Computed values

substrate-free ZrO₂ film 6 cation layers thick, cut parallel to the (1̄11) plane of the monoclinic P21/c crystal, bare, doped with 2 Nd for Zr and 1 O vacancy per 44 Å² cell, dopants in the middle layers | r2SCAN+rVV10 (remark: not checked against measurements) | solution energy (taking up hexagonal Nd2O3 and giving off monoclinic ZrO2): 0.773 eV per Nd | magnitude of the change on doping in the vacuum-level step: 0.28 eV